DFT results

Zn17MgY (R3m) / DFT-r2SCAN / states at the Fermi level per eV per atom of its element (Y 4d): 0.64 / states at the Fermi level per eV per atom of its element (Zn 3d): 0.006
MnTi4S8 (P-3m1) / r2SCAN+rVV10 / states at the Fermi level per eV per atom of its element (Mn 3d): 0.26 / states at the Fermi level per eV per atom of its element (Ti 3d): 0.64 / states at the Fermi level per eV per atom of its element (S 3p): 0.051
CuZnGaF6 (P-31c) / DFT-r2SCAN / states at the Fermi level per eV per atom of its element (Cu 3d): 0.40 / states at the Fermi level per eV per atom of its element (Zn 3d): 0.00 / states at the Fermi level per eV per atom of its element (Ga 4s): 0.001 / states at the Fermi level per eV per atom of its element (Ga 4p): 0.001 / states at the Fermi level per eV per atom of its element (F 2p): 0.003
Al2ZrSi (Cmcm) / DFT-r2SCAN / states at the Fermi level per eV per atom of its element (Zr 4d): 0.40 / states at the Fermi level per eV per atom of its element (Al 3p): 0.11 / states at the Fermi level per eV per atom of its element (Si 3p): 0.21